Simulation summary

crystal  space group  theory  remark  theoretical E_g [eV]
AgInSO  P2/m  WC  doubtful: the cell's symmetry or starting geometry may have kept it from a lower structure  0.00